{"compound": "α-cristobalite SiO2(101) with 4.9 Q³ silanols/nm²", "system": "C atom (in C7H11HfO2; bonded to 3 H and C) of the adsorbed product of the step O-Hf(MeCp)2(OMe)* + H2O → O-Hf(MeCp)(OH)(OMe)* + MeCpH (earlier: Hf(MeCp)2Me(OMe) binds at O-H and loses Me as CH4), areal coverage of 0.61 per square nanometer", "method": "PBEsol ΔSCF on r2SCAN+rVV10 geometries", "remark": "not checked against measurements; the product may have lower forms", "core-level C 1s binding-energy shift (relative to C bonded to 3 H and C in gaseous Hf(MeCp)2Me(OMe)) [eV]": 0.14}
{"compound": "bare Ru(0001)", "system": "C atom (bonded to 3 H and N; one of 8 alike) of intact adsorbed Hf(NMe2)4, coverage 0.99 per nm²", "method": "PBEsol ΔSCF on r2SCAN+rVV10 geometries", "remark": "not checked against measurements", "core-level C 1s binding-energy shift (relative to C bonded to 3 H and N in gaseous Hf(NMe2)4, after adding the adsorbate-free surface's work function) [eV]": -0.27}
{"compound": "pristine iridium (111) substrate", "system": "C atom (bonded to 3 H and C; C-C 1.53 Å) of intact adsorbed Ru(EtCp)2, areal coverage of 0.98 per square nanometer", "method": "r2SCAN ΔSCF on r2SCAN+rVV10 geometries", "remark": "not checked against measurements; partly dissociated, with a bond stretched by over 18%; at best metastable, as a reacted form is lower; the hole is probably overscreened in this small cell; a charge-transfer final state, so the main line may lie higher", "core-level C 1s binding-energy shift (relative to C bonded to 3 H and C in gaseous Ru(EtCp)2, after adding the adsorbate-free surface's work function) [eV]": 1.06, "final-state (screening) part of the C 1s shift (relative to C bonded to 3 H and C in gaseous Ru(EtCp)2, after adding the adsorbate-free surface's work function) [eV]": -0.96}
{"compound": "clean Si(100)-p(2×2) surface with asymmetric dimers", "system": "C atom (in CH3S; bonded to 3 H and S) of reacted MeSH (split into CH3S (on Si) and H (on Si)), areal coverage of 0.85 per square nanometer", "method": "r2SCAN ΔSCF on r2SCAN+rVV10 geometries", "remark": "not checked against measurements; other products may be lower", "core-level C 1s binding-energy shift (relative to C bonded to 3 H and S in gaseous MeSH) [eV]": -1.50, "initial-state part of the C 1s shift (relative to C bonded to 3 H and S in gaseous MeSH) [eV]": 0.64, "final-state (screening) part of the C 1s shift (relative to C bonded to 3 H and S in gaseous MeSH) [eV]": -2.14}
{"compound": "clean AlN(10-10)", "system": "C atom (bonded to 2 C and O) of intact adsorbed acetylacetone (enol), areal coverage of 1.08 per square nanometer", "method": "HSE06 ΔSCF on r2SCAN+rVV10 geometries", "remark": "not checked against measurements; at best metastable, as a reacted form is lower", "core-level C 1s binding-energy shift (relative to C bonded to O and 2 C in gaseous Hacac, 1.25, 1.43 and 1.50 Å from its heavy neighbours) [eV]": -2.01}
{"compound": "0.5 ML O(3-fold hollow)/Mo(110)-(2×1)", "system": "C atom (bonded to 2 C and N) of intact adsorbed aniline, areal coverage of 0.89 per square nanometer", "method": "PBEsol ΔSCF on r2SCAN+rVV10 geometries", "remark": "not checked against measurements", "core-level C 1s binding-energy shift (relative to C bonded to N and 2 C in gaseous aniline, after adding the adsorbate-free surface's work function) [eV]": -0.64}
{"compound": "amorphous Al2O3 surface at a coverage of 7.2 OH per nm²", "system": "C atom (in a molecule with no bond to the surface; bonded to H, N and C; one of 2 alike) of intact adsorbed pyrrole, areal coverage of 0.90 per square nanometer", "method": "r2SCAN ΔSCF on r2SCAN+rVV10 geometries", "remark": "not checked against measurements; one small patch, and a learned potential made the glass; the surface is metastable, as it has a lower form; a bond of the surface opens", "core-level C 1s binding-energy shift (relative to C bonded to H, N and C in gaseous pyrrole) [eV]": -1.02, "initial-state part of the C 1s shift (relative to C bonded to H, N and C in gaseous pyrrole) [eV]": -0.09, "final-state (screening) part of the C 1s shift (relative to C bonded to H, N and C in gaseous pyrrole) [eV]": -0.93}
{"compound": "β-Si3N4(0001) with 6.0 NH2 and 6.0 NH per nm²", "system": "C atom (in C5H7O2, which has no bond to the surface; bonded to 3 H and C; one of 2 alike) of reacted acetylacetone (enol) (split into C5H7O2 (with no bond to the surface) and H (on N)), coverage 0.67 per nm²", "method": "PBEsol ΔSCF on r2SCAN+rVV10 geometries", "remark": "not checked against measurements; other products may be lower", "core-level C 1s binding-energy shift (relative to C bonded to 3 H and C in gaseous Hacac, 1.49 Å from its heavy neighbour) [eV]": -2.28}
{"compound": "clean TiN(100)", "system": "C atom (bonded to H and 2 C, and to Ti of the surface; C-C 1.48 Å, C-surface Ti 2.26 Å) of intact adsorbed pyridine, areal coverage of 0.86 per square nanometer", "method": "r2SCAN ΔSCF on r2SCAN+rVV10 geometries", "remark": "not checked against measurements", "core-level C 1s binding-energy shift (relative to C bonded to H and 2 C in gaseous pyridine, 1.39 and 1.39 Å from its heavy neighbours, after adding the adsorbate-free surface's work function) [eV]": -4.42, "initial-state part of the C 1s shift (relative to C bonded to H and 2 C in gaseous pyridine, 1.39 and 1.39 Å from its heavy neighbours, after adding the adsorbate-free surface's work function) [eV]": -1.78, "final-state (screening) part of the C 1s shift (relative to C bonded to H and 2 C in gaseous pyridine, 1.39 and 1.39 Å from its heavy neighbours, after adding the adsorbate-free surface's work function) [eV]": -2.64}
{"compound": "nitrided SiO2 on the polar faces of 4H-SiC", "system": "C atom (bonded to 3 Si at 1.98 to 2.00 Å; 0.0 Å from the defect's centre; 0.4 Å into the amorphous SiO2 from the interface at the Si face (0001) of 4H-SiC) at a C dangling bond (backed by three Si, a C adatom over a second-layer C) (charge 0; spin moment 1 μB; 0.4 Å into the amorphous SiO2 from the interface at the Si face (0001) of 4H-SiC) in a stack", "method": "HSE06 ΔSCF", "remark": "atoms' shifts narrowly missed their lab check; one small model of the interface; the mean of any spin-split line", "core-level C 1s binding-energy shift (relative to the same atom without the defect) [eV]": 0.03}
{"compound": "clean RuAl(110)", "system": "C atom (in C12H13Ru; bonded to 2 C and Ru, and to Ru of the surface) of reacted (benzene)(1,3-cyclohexadiene)ruthenium (split into C12H13Ru (on Al and Ru) and H (on Ru)), areal coverage of 1.00 per square nanometer", "method": "RPBE ΔSCF on r2SCAN+rVV10 geometries", "remark": "not checked against measurements; other products may be lower", "core-level C 1s binding-energy shift (relative to C bonded to H, 2 C and Ru in gaseous Ru(C6H6)(chd), 1.42, 1.43 and 2.13 Å from its heavy neighbours, after adding the adsorbate-free surface's work function) [eV]": -0.88}
{"compound": "pristine rhodium (111) substrate", "system": "C atom (in C2H5; bonded to 3 H and C) of the adsorbed product of the step ZnEt2 → ZnEt* + Et*, areal coverage of 1.01 per square nanometer", "method": "r2SCAN ΔSCF on r2SCAN+rVV10 geometries", "remark": "not checked against measurements; the product may have lower forms", "core-level C 1s binding-energy shift (relative to C bonded to 3 H and C in gaseous ZnEt2, after adding the adsorbate-free surface's work function) [eV]": -1.47, "initial-state part of the C 1s shift (relative to C bonded to 3 H and C in gaseous ZnEt2, after adding the adsorbate-free surface's work function) [eV]": 1.07, "final-state (screening) part of the C 1s shift (relative to C bonded to 3 H and C in gaseous ZnEt2, after adding the adsorbate-free surface's work function) [eV]": -2.54}
{"compound": "bare W(110)", "system": "C atom (in C6H5S; bonded to H and 2 C, and to W of the surface; C-C 1.44 Å, C-surface W 2.53 Å; one of 2 alike) of reacted PhSH (split into C6H5S (on W) and H (on W)), coverage 0.88 per nm²", "method": "PBEsol ΔSCF on r2SCAN+rVV10 geometries", "remark": "not checked against measurements; other products may be lower", "core-level C 1s binding-energy shift (relative to C bonded to H and 2 C in gaseous PhSH, 1.39 and 1.40 Å from its heavy neighbours, after adding the adsorbate-free surface's work function) [eV]": -0.58}
{"compound": "uncovered, distorted (100) face of TaN in its cubic phase", "system": "C atom (in C5H7O; bonded to O and 2 C) of reacted acetylacetone (enol) (split into C5H7O (on Ta) and OH (on Ta)), areal coverage of 0.65 per square nanometer", "method": "RPBE ΔSCF on r2SCAN+rVV10 geometries", "remark": "not checked against measurements; the thin slab distorts; the surface is metastable, as it has a lower form; the slab is probably too thin, so it may be 0.4 eV off; other products may be lower", "core-level C 1s binding-energy shift (relative to C bonded to O and 2 C in gaseous Hacac, 1.25, 1.43 and 1.50 Å from its heavy neighbours, after adding the adsorbate-free surface's work function) [eV]": -4.40}
{"compound": "hydroxylated monoclinic HfO2(-111) surface (2.3 terminal OH/nm², 2.3 bridging OH/nm²)", "system": "C atom (in C10H24MoN3; bonded to 3 H and N; one of 2 alike) of the adsorbed product of the step O-H* + Mo(NtBu)2(NMe2)2 → O-Mo(NtBu)2(NMe2)* + HNMe2, areal coverage of 0.76 per square nanometer", "method": "r2SCAN ΔSCF on r2SCAN+rVV10 geometries", "remark": "not checked against measurements; the product may have lower forms", "core-level C 1s binding-energy shift (relative to C bonded to 3 H and N in gaseous Mo(NtBu)2(NMe2)2) [eV]": -0.77, "initial-state part of the C 1s shift (relative to C bonded to 3 H and N in gaseous Mo(NtBu)2(NMe2)2) [eV]": 0.36, "final-state (screening) part of the C 1s shift (relative to C bonded to 3 H and N in gaseous Mo(NtBu)2(NMe2)2) [eV]": -1.13}
{"compound": "clean NiAl(110)", "system": "C atom (bonded to 2 O, and to Ni of the surface) of intact adsorbed CO2, areal coverage of 1.08 per square nanometer", "method": "RPBE ΔSCF on r2SCAN+rVV10 geometries", "remark": "not checked against measurements; at best metastable, as a reacted form is lower", "core-level C 1s binding-energy shift (relative to C bonded to 2 O in gaseous CO2, after adding the adsorbate-free surface's work function) [eV]": -5.98}